Relaxed structures from a DFT study of As on Al's site at the Al core of the 90° Shockley partial in AlAs (F-43m)

They can include metastable forms and reference structures, such as a clean host or a free molecule. Learned potentials proposed many of the starting structures, and made any amorphous part.

The defect in the dipole's cell (Al287As289), relaxed in r2SCAN:
576
Lattice="19.6482 -19.728 0.0167 22.0094 19.728 -0.0284 0 0 16.0645" pbc="T T T"
As 20.435 -16.857 0.022
Al 22.722 -16.022 0.025
As 15.679 -13.561 0.026
As 22.625 -13.565 0.013
Al 17.999 -12.738 0.023
Al 24.905 -12.701 0.006
As 10.993 -10.276 0.032
As 17.976 -10.271 0.016
Al 13.324 -9.438 0.01
Al 20.297 -9.449 0.011
As 20.338 -6.987 0.009
Al 29.49 -6.269 0.014
Al 15.721 -6.154 0.005
Al 22.659 -6.157 0.002
Al 8.616 -6.141 0.03
As 29.518 -3.852 0.004
As 8.529 -3.665 0.033
As 15.855 -3.693 0.001
As 22.792 -3.697 -0.002
Al 3.81 -2.872 0.024
Al 18.221 -2.869 0.002
As 18.583 -0.425 -0.002
As 38.188 -0.418 0.009
Al 1.115 0.416 0.02
As 35.467 2.831 0.029
As 7.604 2.904 -0.006
As 21.207 2.877 -0.006
As 14.423 3.008 0.003
Al 23.548 3.706 -0.009
Al 37.779 3.694 0.011
Al 16.712 3.77 0.002
As 30.667 6.085 0.03
As 16.756 6.207 0.004
As 23.646 6.168 -0.003
Al 19.058 7.016 -0.003
Al 25.982 6.974 0.002
Al 32.997 6.952 0.018
As 26.007 9.445 0.002
As 19.065 9.465 0.005
Al 14.455 10.247 0.02
Al 21.369 10.289 -0.002
Al 28.336 10.265 0.015
As 21.321 12.747 -0.002
As 28.305 12.741 0.003
Al 16.691 13.553 0.017
Al 23.628 13.565 -0.004
As 23.514 16.025 -0.011
Al 18.846 16.857 0.005
As 36.227 -3.726 0.05
Al 31.771 -2.954 0.113
As 31.464 -0.588 0.105
As 3.472 -0.417 0.067
Al 35.806 0.351 0.111
Al 7.868 0.455 0.057
Al 30.671 3.58 0.069
As 14.415 12.687 0.054
Al 14 0.611 0.243
Al 11.681 0.638 1.366
As 12.262 -3.577 1.865
Al 24.384 0.414 1.928
As 10.981 2.942 1.933
As 16.98 -16.847 2.036
Al 19.281 -16.019 2.033
As 19.174 -13.559 2.027
As 26.065 -13.515 1.995
Al 14.477 -12.767 2.036
Al 21.478 -12.735 2.023
As 14.477 -10.278 2.025
As 21.447 -10.278 2.017
As 28.343 -10.278 1.988
Al 30.66 -9.51 2.006
Al 9.83 -9.417 2.041
Al 16.811 -9.449 2.026
Al 23.75 -9.447 2.014
As 30.647 -7.087 2.003
As 16.855 -6.976 2.028
As 23.778 -6.994 2.011
As 9.842 -6.915 2.034
Al 19.194 -6.159 2.019
Al 26.088 -6.185 2.003
Al 12.19 -6.075 1.96
As 5.033 -3.676 2.037
As 19.33 -3.696 2.023
As 26.177 -3.732 1.999
Al 21.675 -2.858 2.003
Al 28.485 -2.927 1.998
Al 14.711 -2.819 1.99
As 28.825 -0.485 2.013
As 22.017 -0.409 1.992
Al 17.549 0.417 2.032
Al 39.336 0.422 1.994
As 4.221 2.869 2.012
As 17.778 2.875 2.009
As 24.708 2.868 1.989
Al 27.091 3.649 1.986
Al 34.219 3.56 2.048
Al 20.086 3.712 2.005
Al 6.465 3.776 1.994
Al 13.249 3.819 1.978
As 27.153 6.13 2.002
As 34.159 6.073 2.02
As 13.305 6.244 2.005
As 20.182 6.171 2.005
Al 29.503 6.933 2.039
Al 8.715 7.017 1.958
Al 15.615 7.011 2.012
Al 22.498 7 2.004
As 15.612 9.449 2.02
As 29.52 9.431 2.021
As 22.524 9.463 2.006
Al 17.908 10.279 2.011
Al 24.844 10.284 2.007
As 17.86 12.728 2.012
As 24.811 12.751 2.006
Al 20.151 13.561 2.006
Al 27.13 13.582 2.013
As 20.035 16.014 1.997
Al 22.319 16.849 1.996
As 22.02 19.305 1.991
Al 32.916 -6.207 2.077
As 32.868 -3.767 2.142
Al 7.353 -2.808 2.078
Al 35.106 -2.806 2.06
As 15.266 -0.421 2.067
As 34.584 -0.431 2.061
Al 4.645 0.428 2.065
As 31.808 2.736 2.116
As 7.04 -0.352 2.19
Al 31.24 0.302 2.295
As 11.791 -0.398 3.66
Al 11.186 -2.772 3.93
Al 27.678 0.397 3.921
Al 35.914 0.382 3.885
As 20.442 -16.853 4.041
Al 22.732 -16.02 4.041
As 15.69 -13.555 4.039
As 22.631 -13.565 4.029
Al 18.008 -12.735 4.034
Al 24.923 -12.731 4.021
As 10.992 -10.282 4.043
As 17.982 -10.271 4.03
As 24.886 -10.285 4.017
Al 20.301 -9.451 4.026
Al 27.191 -9.488 4.001
Al 13.313 -9.408 4.023
As 27.187 -7.055 4.006
As 20.339 -6.991 4.023
As 13.335 -6.909 4.002
Al 29.504 -6.329 4.008
Al 22.656 -6.16 4.018
Al 15.696 -6.125 4.032
Al 8.679 -6.025 4.043
As 29.497 -3.92 3.985
As 15.799 -3.655 4.042
As 22.778 -3.703 4.014
As 36.276 -3.736 4.024
As 8.711 -3.501 4.049
Al 3.79 -2.879 4.037
Al 18.186 -2.851 4.026
Al 25.101 -2.88 4.003
As 3.458 -0.424 4.025
As 25.369 -0.426 3.994
As 38.271 -0.414 4.016
Al 1.13 0.422 4.016
Al 14.09 0.402 4.038
Al 20.911 0.426 4.025
As 28.221 2.825 4.028
As 35.496 2.845 4.038
As 14.332 2.87 3.963
As 21.214 2.878 4.011
As 7.568 3.018 4.005
Al 16.635 3.701 4.004
Al 23.552 3.706 3.996
Al 37.801 3.706 4.014
Al 9.861 3.805 3.961
As 9.866 6.24 3.957
As 16.728 6.157 4.014
As 23.654 6.173 4.006
Al 32.995 6.945 4.023
Al 12.165 7.033 4.008
Al 19.034 6.987 4.011
Al 25.99 6.989 4.003
As 19.054 9.441 4.013
As 12.158 9.461 4.011
As 26.025 9.466 4.011
Al 14.464 10.253 4.026
Al 21.358 10.275 4.014
Al 28.357 10.304 4.019
As 14.436 12.689 4.042
As 21.314 12.733 4.013
As 28.36 12.798 4.013
Al 16.714 13.547 4.021
Al 23.619 13.556 4.012
As 23.5 16.014 4.006
Al 18.888 16.858 4.01
As 18.562 -0.407 4.084
Al 30.652 3.572 4.106
As 30.659 6.076 4.068
Al 31.719 -3.034 4.189
Al 8.044 0.623 4.284
As 31.25 -0.623 4.712
Al 10.373 0.621 5.364
As 28.933 -0.614 5.758
As 34.91 -0.455 5.942
As 10.992 2.944 5.929
As 19.175 -13.558 6.045
As 26.068 -13.517 6.04
Al 14.513 -12.721 6.043
Al 21.482 -12.737 6.039
As 21.449 -10.278 6.034
As 28.344 -10.266 6.012
As 14.489 -10.243 6.032
Al 23.754 -9.451 6.025
Al 30.655 -9.486 6.034
Al 9.828 -9.415 6.047
Al 16.824 -9.439 6.035
As 30.65 -7.057 6.038
As 16.864 -6.974 6.029
As 23.78 -6.999 6.025
As 9.839 -6.915 6.046
Al 19.2 -6.158 6.03
Al 26.094 -6.204 6.016
Al 12.183 -6.066 6.028
As 26.174 -3.755 6.012
As 5.008 -3.709 6.035
As 19.331 -3.7 6.025
As 12.243 -3.571 6.024
Al 28.493 -3.026 5.98
Al 21.672 -2.862 6.022
Al 35.15 -2.918 6.03
Al 7.314 -2.819 6.037
As 22.005 -0.414 6.034
Al 24.326 0.442 6.006
Al 39.381 0.432 6.01
As 4.218 2.877 6.035
As 17.745 2.871 6.018
As 24.682 2.889 6.016
Al 13.277 3.742 5.975
Al 20.069 3.702 6.013
Al 27.046 3.701 6.001
Al 34.306 3.684 6.048
Al 6.48 3.768 6.031
As 13.301 6.187 5.998
As 20.175 6.163 6.019
As 27.136 6.168 6.023
As 34.203 6.158 6.035
Al 8.716 7.025 5.973
Al 15.603 6.995 6.019
Al 22.493 6.99 6.014
Al 29.486 6.965 6.045
As 15.609 9.439 6.03
As 22.519 9.452 6.021
As 29.513 9.453 6.032
Al 17.911 10.26 6.021
Al 24.839 10.27 6.019
As 17.871 12.707 6.018
As 24.8 12.734 6.018
Al 20.159 13.556 6.024
Al 27.118 13.56 6.015
As 20.05 16.013 6.018
Al 22.335 16.853 6.021
As 22.075 19.316 6.024
As 16.978 -16.844 6.057
Al 19.285 -16.019 6.054
Al 32.953 -6.274 6.08
As 32.925 -3.842 6.135
Al 14.658 -2.797 6.065
As 6.75 -0.416 6.104
Al 4.478 0.418 6.072
Al 17.37 0.427 6.076
As 31.971 2.816 6.14
As 14.97 -0.347 6.192
Al 32.662 0.43 6.406
As 10.225 -0.399 7.664
Al 10.835 -2.783 7.934
As 25.545 -0.413 7.938
Al 27.94 0.415 7.861
Al 35.977 0.388 7.941
Al 9.879 3.793 7.923
As 22.639 -13.557 8.049
Al 24.924 -12.696 8.036
As 17.979 -10.266 8.046
As 24.903 -10.25 8.035
Al 13.32 -9.422 8.045
Al 20.301 -9.446 8.041
Al 27.212 -9.445 8.02
As 20.341 -6.983 8.039
As 27.235 -6.997 8.027
As 13.358 -6.935 8.024
Al 22.663 -6.155 8.032
Al 29.549 -6.211 8.04
Al 15.714 -6.149 8.039
As 29.615 -3.752 8.028
As 36.284 -3.786 8.03
As 15.844 -3.688 8.031
As 22.794 -3.693 8.026
Al 18.209 -2.866 8.037
Al 25.122 -2.86 8.009
As 18.554 -0.421 8.039
As 38.294 -0.43 8.02
Al 7.941 0.419 8.047
Al 20.884 0.431 8.024
As 7.636 2.884 8.006
As 21.196 2.881 8.027
As 28.252 2.858 7.984
As 14.403 3.009 8.014
Al 23.535 3.715 8.022
Al 37.805 3.708 8.041
Al 16.696 3.765 8.029
As 9.861 6.225 7.974
As 16.755 6.206 8.03
As 23.638 6.175 8.03
Al 12.169 7.001 8
Al 19.057 7.013 8.03
Al 25.974 6.983 8.034
Al 32.995 6.964 8.039
As 12.161 9.431 8.012
As 19.065 9.463 8.035
As 26.002 9.45 8.035
Al 14.466 10.232 8.044
Al 21.37 10.284 8.032
Al 28.33 10.269 8.041
As 21.324 12.741 8.035
As 28.301 12.741 8.031
Al 16.725 13.5 8.028
Al 23.631 13.561 8.031
As 23.519 16.021 8.03
Al 18.89 16.834 8.028
As 20.447 -16.851 8.066
Al 22.735 -16.016 8.056
As 15.683 -13.553 8.056
Al 18.006 -12.732 8.052
As 10.99 -10.266 8.06
Al 8.609 -6.134 8.054
As 8.523 -3.67 8.055
Al 3.816 -2.874 8.056
As 3.479 -0.42 8.129
Al 1.139 0.422 8.089
As 35.488 2.832 8.059
Al 30.656 3.624 8.088
As 30.658 6.114 8.054
As 14.436 12.669 8.078
Al 31.939 -3.02 8.204
Al 13.987 0.614 8.299
As 32.504 -0.615 8.696
Al 11.616 0.655 9.359
As 34.765 -0.609 9.829
As 12.25 -3.53 9.912
As 28.823 -0.473 9.913
As 10.98 2.969 9.929
As 26.072 -13.531 10.032
As 21.452 -10.272 10.047
As 28.339 -10.272 10.026
Al 30.657 -9.518 10.033
Al 23.757 -9.44 10.042
As 30.644 -7.093 10.037
As 23.79 -6.987 10.038
Al 19.195 -6.159 10.048
Al 26.102 -6.177 10.03
Al 12.187 -6.047 10.006
As 19.332 -3.695 10.049
As 26.198 -3.719 10.018
Al 21.676 -2.857 10.032
Al 28.511 -2.931 10.024
Al 14.713 -2.829 10.028
As 22.021 -0.407 10.016
Al 24.384 0.427 9.963
Al 39.33 0.431 10.045
As 4.237 2.872 10.049
As 17.771 2.875 10.038
As 24.703 2.878 10.017
Al 20.082 3.715 10.042
Al 27.08 3.667 10.024
Al 6.49 3.754 9.982
Al 13.252 3.826 9.989
As 27.149 6.143 10.035
As 34.152 6.081 10.043
As 13.306 6.248 10.028
As 20.178 6.174 10.043
Al 8.712 7.025 9.976
Al 15.619 7.006 10.039
Al 22.495 7 10.043
As 22.522 9.463 10.045
Al 17.912 10.269 10.047
Al 24.843 10.283 10.045
As 24.811 12.751 10.045
Al 20.155 13.552 10.045
Al 27.131 13.58 10.043
As 20.037 16.009 10.044
Al 22.322 16.847 10.036
As 22.007 19.303 10.043
As 16.986 -16.842 10.071
Al 19.291 -16.013 10.069
As 19.175 -13.554 10.059
Al 14.477 -12.765 10.063
Al 21.481 -12.73 10.051
As 14.475 -10.275 10.054
Al 9.832 -9.409 10.072
Al 16.812 -9.45 10.056
As 16.856 -6.977 10.056
As 9.844 -6.905 10.061
Al 32.939 -6.311 10.129
As 5.035 -3.676 10.073
Al 35.152 -3.039 10.055
Al 7.358 -2.82 10.095
As 15.24 -0.427 10.125
Al 4.652 0.431 10.112
Al 17.535 0.417 10.083
As 31.768 2.785 10.14
Al 34.201 3.576 10.057
Al 29.495 6.955 10.069
As 15.616 9.442 10.054
As 29.518 9.447 10.05
As 17.863 12.719 10.055
As 32.899 -3.887 10.238
As 7.073 -0.353 10.21
Al 31.073 0.402 10.381
As 11.743 -0.364 11.738
Al 27.733 0.387 11.917
Al 9.87 3.84 11.916
Al 24.918 -12.73 12.045
As 24.884 -10.286 12.047
Al 27.186 -9.485 12.037
As 27.183 -7.052 12.04
As 13.341 -6.908 12.032
Al 29.501 -6.329 12.042
Al 22.658 -6.158 12.043
As 29.495 -3.917 12.016
As 22.785 -3.701 12.036
Al 25.109 -2.875 12.026
Al 11.146 -2.799 11.99
As 25.408 -0.422 12.004
As 38.122 -0.421 11.989
Al 35.733 0.405 12
As 28.227 2.825 12.048
As 14.336 2.881 11.983
As 21.218 2.878 12.043
As 7.591 3.034 12.047
Al 16.651 3.704 12.04
Al 23.559 3.704 12.037
Al 37.79 3.693 12.04
As 23.657 6.17 12.043
As 9.863 6.258 11.992
Al 12.171 7.027 12.031
Al 25.993 6.984 12.047
As 12.154 9.452 12.043
As 26.026 9.462 12.048
As 28.357 12.794 12.048
Al 23.617 13.555 12.05
As 23.496 16.015 12.048
Al 18.865 16.853 12.043
As 20.446 -16.852 12.076
Al 22.734 -16.014 12.068
As 15.677 -13.567 12.067
As 22.627 -13.562 12.06
Al 17.999 -12.742 12.065
As 10.993 -10.276 12.073
As 17.979 -10.277 12.059
Al 20.298 -9.454 12.054
Al 13.316 -9.408 12.054
As 20.341 -6.993 12.05
Al 15.704 -6.132 12.065
Al 8.68 -6.049 12.076
As 36.262 -3.756 12.105
As 15.813 -3.662 12.072
As 8.695 -3.519 12.082
Al 3.788 -2.882 12.07
Al 18.201 -2.855 12.058
As 3.447 -0.426 12.062
As 18.581 -0.41 12.115
Al 1.11 0.42 12.064
Al 14.104 0.432 12.1
Al 20.933 0.425 12.06
As 35.455 2.856 12.052
Al 30.637 3.624 12.147
As 30.651 6.112 12.096
As 16.723 6.158 12.05
Al 19.032 6.99 12.051
Al 32.995 6.952 12.058
As 19.049 9.445 12.058
Al 14.469 10.221 12.07
Al 21.356 10.275 12.053
Al 28.357 10.3 12.056
As 14.441 12.647 12.108
As 21.31 12.734 12.056
Al 16.711 13.52 12.071
Al 31.717 -3.031 12.223
Al 7.925 0.659 12.305
As 31.219 -0.617 12.618
As 10.321 0.658 13.466
As 28.906 -0.631 13.792
As 10.964 2.991 13.944
As 28.336 -10.275 14.046
Al 26.078 -6.207 14.049
As 26.151 -3.759 14.04
As 12.264 -3.58 14.045
Al 28.472 -3.046 14.026
Al 24.379 0.425 14.049
Al 39.252 0.413 14.039
As 24.696 2.877 14.049
Al 13.339 3.712 14.023
Al 20.08 3.701 14.048
As 13.275 6.16 14.034
Al 8.708 7.021 14.014
As 21.986 19.316 14.038
As 16.954 -16.852 14.083
Al 19.267 -16.028 14.08
As 19.161 -13.567 14.076
As 26.059 -13.511 14.069
Al 14.512 -12.727 14.078
Al 21.468 -12.742 14.07
As 14.493 -10.25 14.059
As 21.438 -10.284 14.065
Al 23.743 -9.455 14.054
Al 30.649 -9.497 14.066
Al 9.832 -9.424 14.085
Al 16.826 -9.444 14.067
As 30.629 -7.072 14.072
As 16.871 -6.979 14.06
As 23.767 -7.004 14.053
As 9.843 -6.921 14.083
Al 32.926 -6.273 14.119
Al 19.207 -6.161 14.06
Al 12.19 -6.086 14.062
As 5.008 -3.71 14.07
As 19.344 -3.703 14.055
Al 7.32 -2.854 14.074
Al 21.687 -2.864 14.052
Al 35.086 -2.913 14.1
Al 14.688 -2.802 14.096
As 34.82 -0.455 14.055
As 6.783 -0.428 14.136
As 22.044 -0.418 14.058
Al 4.481 0.426 14.087
Al 17.399 0.425 14.106
As 31.955 2.843 14.136
As 4.221 2.881 14.063
As 17.754 2.871 14.053
Al 27.065 3.671 14.053
Al 34.278 3.689 14.095
Al 6.472 3.784 14.08
As 27.146 6.146 14.059
As 20.178 6.163 14.054
As 34.203 6.162 14.066
Al 15.594 6.976 14.061
Al 22.497 6.989 14.051
Al 29.49 6.961 14.096
As 15.6 9.42 14.08
As 29.515 9.45 14.07
As 22.522 9.452 14.055
Al 17.899 10.264 14.066
Al 24.842 10.268 14.055
As 17.854 12.717 14.081
As 24.803 12.734 14.053
Al 20.143 13.565 14.061
Al 27.121 13.555 14.052
As 20.022 16.026 14.06
Al 22.31 16.858 14.053
As 32.871 -3.85 14.182
As 14.999 -0.352 14.219
Al 32.548 0.433 14.35
As 10.171 -0.407 15.751
Al 28.043 0.347 15.948
As 13.369 -6.956 16.05
Al 10.867 -2.852 15.956
As 25.58 -0.421 15.996
Al 20.912 0.424 16.047
As 28.275 2.815 16.03
Al 9.853 3.774 16.037
As 9.861 6.207 16.004
Al 12.168 6.995 16.048
As 12.156 9.426 16.045
As 24.88 -10.263 16.064
Al 27.188 -9.473 16.055
As 27.186 -7.04 16.06
Al 25.12 -2.854 16.051
